Simulation summary

monoclinic LiAgLu$_2$Te$_4$ (P2/m)
functional: SCAN+rVV10
LiLuTe$_2$–AgLuTe$_2$ mixing energy (P$\bar{3}$m1 endmembers as reference): 2.481 meV atom⁻¹